First-principles data

Task: estimate the r²SCAN ΔSCF on r²SCAN+rVV10 geometries result for an N atom (in C7H11HfN; bonded to 2 C and Hf, and to Hf of the surface) of the adsorbed product of the step O-H* + O-Hf(C5H5)(NMe2)2* → (O)2Hf(C5H5)(NMe2)* + HNMe2 (earlier: HfCp(NMe2)3 binds at O-H and loses NMe2 as HNMe2) on amorphous HfO2 with 6.7 OH groups/nm² (surface coverage 0.84 nm⁻²) (remark: not checked against measurements; one small patch, and a learned potential made the glass; the product may have lower forms).
Answer: core-level N 1s binding-energy shift (relative to N bonded to 2 C and Hf in gaseous HfCp(NMe2)3, a mean over 3 such atoms) -0.41 eV, initial-state part of the N 1s shift (relative to N bonded to 2 C and Hf in gaseous HfCp(NMe2)3, a mean over 3 such atoms) 0.51 eV and final-state (screening) part of the N 1s shift (relative to N bonded to 2 C and Hf in gaseous HfCp(NMe2)3, a mean over 3 such atoms) -0.92 eV

Q: What does r²SCAN ΔSCF give for N substituting for O complexed with Ga substituting for Al in α-Al2O3 (space group R-3c) (charge +3, atom: N with 2 O at 1.49 to 1.51 Å and 3 Al at 2.09 to 2.28 Å, part of the defect) (remark: such values missed their lab check)?
A: The core-level N 1s binding-energy shift (relative to N on O's site at charge -1) is 8.86 eV, the initial-state part of the N 1s shift (relative to N on O's site at charge -1) is 9.13 eV and the final-state (screening) part of the N 1s shift (relative to N on O's site at charge -1) is -0.27 eV.